Calculated properties

crystal, space group, system, theory, remark, substitution energy [eV]
beta1-trinickel silicide, -, "Be_Ni, substitution level 1/24", PET-OMat-S (machine-learned potential), -, -0.2
Ru2NiAg, No. 65, "In_Ag, substitution level 1/9", rev-vdW-DF2, doubtful: it includes the strain energy of another functional's geometry, -0.6
Mg7YZn5, No. 5, "Cd_Zn (12-fold site), substitution level 1/10", r2SCAN, -, 0.0
Hf2CoAl8, No. 65, "Sn_Al (site 1 of 3), substitution level 1/24", PBEsol, -, 0.8
Ba2Ag2NiO2Se2, I4/mmm, "S substituting for Se, 1 in 8", PBEsol, -, -0.1
Sn2Pt2S5Se3, No. 156, "Ga_Pt (next to 6 S), substitution level 1/6", rev-vdW-DF2, -, -0.3
TaNbAsP, No. 1, "Hf_Nb (next to 2 As and 4 P), substitution level 1/12", rev-vdW-DF2, doubtful: it includes the strain energy of another functional's geometry, -0.5
layered hexagonal MgMoN2, -, "Te_Mo, substitution level 1/8", HSE06, doubtful: it includes the strain energy of another functional's geometry, 8.8
Zr3Zn3N, Fd-3m, "Ta substituting for Zr, 1 in 12", r2SCAN, -, 0.9
TiAg4, No. 12, "Sc_Ti, substitution level 1/6", MACE-MPA-0 (machine-learned potential), -, -1.3
FrCdCl3, P63/mmc, "S substituting for Cl, 1 in 18", r2SCAN, -, 2.8
Au3Ag3Al2, No. 189, "Hg_Au, substitution level 1/9", r2SCAN, -, 1.1
MgScPtCu, No. 216, "Ni_Pt, substitution level 1/8", GAM, -, 1.3
Y2Pt4InGe3, No. 21, "Si_Ge (8-fold site), substitution level 1/9", PBEsol, -, -0.2
Ga3NAs2, C2221, "Pb substituting for Ga (next to 2 N), 1 in 12", HSE06, -, 2.3
Bi2Sb2SeTe5, No. 12, "Mn_Bi, substitution level 1/6", N12, doubtful: it includes the strain energy of another functional's geometry, 1.2